| formula | symmetry | system | functional | n_film(248 nm) | k_film(248 nm) |
|---|---|---|---|---|---|
| Ruddlesden-Popper Sr2MnO4 | - | gap: own, wavelength: 248, period: 100, width: 30, height: 150 | r2SCAN with the gap of VASP's r2SCAN, with independent particles | 2.05 | 0.82 |
| Cd4Se3S | Pmn21 | gap: HSE06, wavelength: 248, period: 100, width: 30, height: 240 | r2SCAN+rVV10 with the gap of HSE06, with independent particles | 2.89 | 1.29 |
| Mn2Pt9Sb | P4/mmm, #123 | gap: HSE06, wavelength: 248, period: 100, width: 30, height: 150 | r2SCAN, with independent particles | 1.44 | 2.30 |
| Li5Cu2Ni3O10 | P-1, #2 | gap: HSE06, wavelength: 248, period: 100, width: 30, height: 150 | r2SCAN with the gap of HSE06, with independent particles | 2.30 | 1.66 |
| Sn3Te2Se | Pnma, #62 | gap: own, wavelength: 248, period: 100, width: 30, height: 150 | r2SCAN+rVV10, with independent particles | 1.43 | 2.61 |